Computed values

A (311) surface slab of purple gold (AuAl2) (≈13 Å thick, Al → Sn substitution at the outermost Al sites) was studied in HSE, where its calculated energy band gap equals 0.00 eV.